Simulation summary

1. baddeleyite-type hafnium oxide, W_Hf-Si_Hf, charge 0, spin 1, about C1 symmetry, nucleus: O with 1 Si at 1.70 Å, 1 W at 2.36 Å and 2 Hf at 2.42 to 2.77 Å, 2.36 Å from the atom with the most spin: r2SCAN on HSE06 geometries quadrupole coupling eQVzz/h of ¹⁷O -5.47 MHz, net spin on the atom (in its Voronoi cell) 0.044 electrons